According to B3LYP-D4/C-PCM, TS2, oxidation of In-As by H2O2 in water, cluster In(OH)2(H2O)-AsH2 (model of InAs) (4 further explicit waters, etchant at 1 mol/L, multistep oxidation; at this point: 2 H transfers) has an In–As(leaving group) distance of 2.666 angstrom and an abs(ν_imag) of 637 cm⁻¹.